DFT results

Crystal & Symmetry & Case & Method & Result & measured \\
\hline
Fe2VAl & F-43m & - & r2SCAN meta-GGA & crystal density 6.13 g/cc; E$_{hull}$ (compound itself excluded from the hull) 134 meV per atom; cohesive energy (E$_{coh}$) 4.53 eV per atom; N(E$_{F}$) 0.77 per eV per atom & - \\
ordered Cd$_{0.6}$Zn$_{0.4}$Te$_{0.2}$Se$_{0.8}$ & Imm2 & - & r2SCAN+rVV10 & crystal density 5.64 g/cc; E$_{hull}$ (compound itself excluded from the hull) 29 meV per atom; cohesive energy (E$_{coh}$) 2.76 eV per atom & - \\
Li$_{4}$Ba$_{3}$Si$_{2}$N$_{6}$ & C2/m & - & r2SCAN meta-GGA & crystal density 4.78 g/cc; E$_{hull}$ (compound itself excluded from the hull) 19 meV per atom; cohesive energy (E$_{coh}$) 4.33 eV per atom & - \\
Ca$_{2}$Y$_{2}$HfSi$_{3}$O$_{13}$ & P$\bar{1}$ & - & r2SCAN+rVV10 & crystal density 4.91 g/cc; cohesive energy (E$_{coh}$) 6.94 eV per atom & - \\
Ti$_{4}$Ta$_{2}$PbC$_{4}$Sb$_{3}$ & P$\bar{3}$m1 & - & DFT (PBEsol) & crystal density 8.19 g/cc; E$_{hull}$ (compound itself excluded from the hull) 20 meV per atom; N(E$_{F}$) 0.43 per eV per atom & - \\
Ba$_{2}$Si & P$\bar{6}$2m & - & r2SCAN meta-GGA & crystal density 4.38 g/cc; E$_{hull}$ (compound itself excluded from the hull) 34 meV per atom; cohesive energy (E$_{coh}$) 3.33 eV per atom; N(E$_{F}$) 0.02 per eV per atom & - \\
Ti$_{15}$Sn$_{4}$TcO$_{40}$ & P$\bar{1}$ & - & r2SCAN meta-GGA & crystal density 4.94 g/cc; E$_{hull}$ (compound itself excluded from the hull) 29 meV per atom; cohesive energy (E$_{coh}$) 6.31 eV per atom & - \\
Ni$_{12}$ZnSb$_{3}$ & P4/mmm & - & r2SCAN meta-GGA & crystal density 9.68 g/cc; E$_{hull}$ (compound itself excluded from the hull) 20 meV per atom; cohesive energy (E$_{coh}$) 4.17 eV per atom; N(E$_{F}$) 0.63 per eV per atom & - \\
W$_{2}$NiPt$_{3}$ & Cm & - & r2SCAN meta-GGA & crystal density 19.31 g/cc; E$_{hull}$ (compound itself excluded from the hull) 3 meV per atom; cohesive energy (E$_{coh}$) 6.55 eV per atom; N(E$_{F}$) 0.56 per eV per atom & - \\
Ba$_{7}$BiCu$_{4}$Ir$_{4}$O$_{24}$ & P$\bar{4}$ & - & r2SCAN+U & crystal density 8.00 g/cc; E$_{hull}$ (compound itself excluded from the hull) 25 meV per atom & - \\
Rh$_{2}$Pt$_{8}$Si$_{5}$ & I4/mmm & - & r2SCAN meta-GGA & crystal density 13.95 g/cc; E$_{hull}$ (compound itself excluded from the hull) -4 meV per atom; cohesive energy (E$_{coh}$) 6.10 eV per atom; N(E$_{F}$) 0.23 per eV per atom & - \\
Nb$_{5}$V$_{7}$O$_{30}$ & Pm & - & r2SCAN+rVV10 & crystal density 4.02 g/cc; E$_{hull}$ (compound itself excluded from the hull) 53 meV per atom; cohesive energy (E$_{coh}$) 6.31 eV per atom & - \\
BaHf12P15 & P-62m & - & r2SCAN meta-GGA & crystal density 7.55 g/cc; E$_{hull}$ (compound itself excluded from the hull) 113 meV per atom; cohesive energy (E$_{coh}$) 5.89 eV per atom; N(E$_{F}$) 0.40 per eV per atom & - \\
MgSnF$_{6}$ & R$\bar{3}$ & - & r2SCAN meta-GGA & crystal density 3.98 g/cc; E$_{hull}$ (compound itself excluded from the hull) -94 meV per atom; cohesive energy (E$_{coh}$) 4.45 eV per atom & - \\
Zr$_{3}$ON & R$\bar{3}$ & - & r2SCAN meta-GGA & crystal density 6.99 g/cc; E$_{hull}$ (compound itself excluded from the hull) 38 meV per atom; cohesive energy (E$_{coh}$) 6.89 eV per atom; N(E$_{F}$) 0.50 per eV per atom & - \\
Ca$_{4}$YNi$_{8}$Si$_{2}$ & I4$_{1}$/a & - & r2SCAN meta-GGA & crystal density 5.58 g/cc; E$_{hull}$ (compound itself excluded from the hull) 67 meV per atom; cohesive energy (E$_{coh}$) 4.28 eV per atom; N(E$_{F}$) 0.55 per eV per atom & - \\
AlP & I$\bar{4}$3d & - & r2SCAN meta-GGA & crystal density 2.43 g/cc; cohesive energy (E$_{coh}$) 4.00 eV per atom & AlP (sphalerite, F-43m): density = 2.36 g/cm³ (X-ray density); AlP (zincblende, F-43m): cohesive energy = 198 kcal/mol \\
SmMnSb2 & P4/nmm & - & r2SCAN meta-GGA & crystal density 7.44 g/cc; E$_{hull}$ (compound itself excluded from the hull) 43 meV per atom; N(E$_{F}$) 0.25 per eV per atom & - \\
Zn$_{3}$(BO$_{3}$)$_{2}$ & P$\bar{1}$ & - & r2SCAN meta-GGA & crystal density 4.19 g/cc; E$_{hull}$ (compound itself excluded from the hull) 25 meV per atom; cohesive energy (E$_{coh}$) 5.16 eV per atom & - \\
Cu16Cd8Sn7MoTe24Se8 & Cm & - & r2SCAN+rVV10 & crystal density 6.04 g/cc; E$_{hull}$ (compound itself excluded from the hull) 56 meV per atom; cohesive energy (E$_{coh}$) 3.21 eV per atom & - \\
Be$_{3}$TeSe$_{2}$ & Cmc2$_{1}$ & - & r2SCAN+rVV10 & crystal density 4.61 g/cc; E$_{hull}$ (compound itself excluded from the hull) 31 meV per atom; cohesive energy (E$_{coh}$) 4.01 eV per atom & - \\
GeSeS & I2$_{1}$2$_{1}$2$_{1}$ & - & r2SCAN+rVV10 & crystal density 4.03 g/cc; E$_{hull}$ (compound itself excluded from the hull) 4 meV per atom; cohesive energy (E$_{coh}$) 3.63 eV per atom & GeSeS (β): density = 3.6 g/cm³ (phase obtained by shock compression) \\
HfTi2N3 & C2/m & - & r2SCAN meta-GGA & crystal density 8.53 g/cc; E$_{hull}$ (compound itself excluded from the hull) 33 meV per atom; cohesive energy (E$_{coh}$) 6.92 eV per atom; N(E$_{F}$) 0.40 per eV per atom & - \\
Mg$_{4}$Mn$_{4}$Fe$_{3}$H$_{22}$ & P$\bar{4}$3m & - & r2SCAN meta-GGA & crystal density 3.38 g/cc; cohesive energy (E$_{coh}$) 2.70 eV per atom & - \\
CsAlS$_{4}$ & P4/ncc & - & r2SCAN+rVV10 & crystal density 2.88 g/cc; E$_{hull}$ (compound itself excluded from the hull) 132 meV per atom; cohesive energy (E$_{coh}$) 3.71 eV per atom & - \\
TlSc$_{23}$Se$_{24}$S$_{24}$ & P1 & - & r2SCAN meta-GGA & crystal density 4.15 g/cc; E$_{hull}$ (compound itself excluded from the hull) 85 meV per atom; cohesive energy (E$_{coh}$) 4.77 eV per atom & - \\
Ba$_{2}$TaAs$_{3}$ & C2/c & - & r2SCAN+rVV10 & crystal density 5.85 g/cc; E$_{hull}$ (compound itself excluded from the hull) 15 meV per atom; cohesive energy (E$_{coh}$) 4.75 eV per atom & - \\
Sr3Bi4O9 & P1 & - & r2SCAN+rVV10 & crystal density 7.01 g/cc; E$_{hull}$ (compound itself excluded from the hull) 31 meV per atom; cohesive energy (E$_{coh}$) 4.63 eV per atom & - \\
Ba(O2)2 & C2/m & no spin & r2SCAN+rVV10 & crystal density 4.88 g/cc; cohesive energy (E$_{coh}$) 4.02 eV per atom & - \\
La2AsN & R-3m & - & r2SCAN+rVV10 & crystal density 6.51 g/cc; E$_{hull}$ (compound itself excluded from the hull) 164 meV per atom; cohesive energy (E$_{coh}$) 5.63 eV per atom; N(E$_{F}$) 0.07 per eV per atom & - \\
CsLiZnGeP$_{4}$ & I$\bar{4}$ & - & r2SCAN+rVV10 & crystal density 3.45 g/cc; cohesive energy (E$_{coh}$) 3.23 eV per atom & - \\
LuZr$_{2}$NiPt$_{2}$Sn$_{2}$Bi & C222$_{1}$ & - & r2SCAN meta-GGA & crystal density 10.70 g/cc; E$_{hull}$ (compound itself excluded from the hull) 21 meV per atom; cohesive energy (E$_{coh}$) 5.48 eV per atom & - \\